Computed values

crystal, symmetry, case, experiment, functional, remark, surface energy γ [J m⁻²]
CuSr₂O₃, #71, "(001) surface, 19.1 Å thick layer", -, PBE+D3, -, 0.84
In₂Sc₃N₅, #12, "(100) surface, 9.3 Å thick layer", -, DFT (LDA), doubtful: it includes the strain energy of another functional's geometry, 3.20
anti-ThCr2Si2-type BiLa₂O₂, -, "(100) surface, 8.2 Å thick layer", -, DFT (r2SCAN), doubtful: it includes the strain energy of another functional's geometry, 0.88
w-BN, P63mc, "(10-10) surface, 6.6 Å film", -, optB88-vdW, doubtful: it includes the strain energy of another functional's geometry, 0.78
AuRb, #221, "(110) surface, 11.9 Å thick layer", -, DFT (PBE), -, 0.15
Au₃Pd₂, #12, "(100) surface, 4.0 Å thick layer", -, PET-OMat-S (machine-learned potential), -, 1.14
TiWAl, Fmm2, "(001) surface, 20.9 Å film", -, DFT (PBEsol), -, 2.33
SnGeO4, P21/c, "(010) surface, 9.4 Å film", -, MACE-MPA-0 (machine-learned potential), -, 0.96
ZnSn2O5, Cmcm, "(001) surface, 10.4 Å film", -, DFT (PBE), -, 1.46
CoNiAsSb, P3m1, "(11-20) surface, 7.4 Å film", -, DFT (LDA), doubtful: it includes the strain energy of another functional's geometry, 1.32
hexagonal close-packed Ti, -, "(10-10) surface, 10.2 Å thick layer", Ti (P63/mmc): mean surface energy = 1.7 J/m², EAM (force field), -, 1.36
alpha-PbO2-type SnO2, Pbcn, "(001) surface, 13.1 Å film", -, DFT (LDA), doubtful: it includes the strain energy of another functional's geometry, 1.84
NiAsSe, #198, "(001) surface, 8.8 Å thick layer", -, PET-OMat-S (machine-learned potential), -, 0.45
Ga₂Li₂Se₃S, #8, "(010) surface, 9.8 Å thick layer", -, DFT (PBEsol), -, 0.22
AlY₂Si₂, #71, "(100) surface, 10.2 Å thick layer", -, DFT (PBE), -, 1.40
B20 CoSi, -, "(001) surface, 6.6 Å thick layer", -, PET-OMat-S (machine-learned potential), -, 1.91
GaAlAsSb, Cm, "(010) surface, 4.2 Å film", -, PET-OMat-S (machine-learned potential), -, 0.42
Hf₄CN₃, #12, "(010) surface, 4.8 Å thick layer", -, DFT (r2SCAN), -, 3.40
L11 NiCu, R-3m, "(10-10) surface, 5.8 Å film", -, MEAM (force field), -, 1.59
CsCl-type RbI, -, "(110) surface, 18.5 Å thick layer", -, r2SCAN+D4, doubtful: it includes the strain energy of another functional's geometry, 0.18
TiS, P-6m2, "(11-20) surface, 6.4 Å film", -, DFT (LDA), doubtful: it includes the strain energy of another functional's geometry, 2.06
Al₂ZnNiZr₂, #12, "(010) surface, 7.6 Å thick layer", -, DFT (PBEsol), -, 1.94
FeB-type TiSi, #62, "(100) surface, 9.8 Å thick layer", -, DFT (r2SCAN), -, 2.47
BiIn₂, #187, "(11-20) surface, 5.4 Å thick layer", -, DFT (r2SCAN), doubtful: it includes the strain energy of another functional's geometry, 0.22